DFT results

| Compound | Space group | Method | Refractive index perpendicular to the c axis at 589 nm | Refractive index along the c axis at 589 nm |
|---|---|---|---|---|
| Rb3KCd2H8 | P-3m1 | r²SCAN shifted to the HSE06 gap | 1.74 | 1.75 |